Computed values

MACE-MPA-0 (machine-learned potential) predicts that KLiAgAs (space group #160) has a formation energy of -0.40 eV per atom.